DFT results

| compound | space group | functional | hole mass 5° off the a-axis [m_0] | b-axis hole effective mass [m_0] |
|---|---|---|---|---|
| C6H6BrNO2 | P2_1/c | r2SCAN+rVV10 | 24 | 26 |